Calculated properties

Q: What does DFT (LDA) give for a Sn atom occupying a Sb lattice site (Sn_Sb) in Cu3SbTe4 (Pmn2_1, #31) (1 in 4) (remark: doubtful: it includes the strain energy of another functional's geometry)?
A: The substitution energy is -0.74 eV.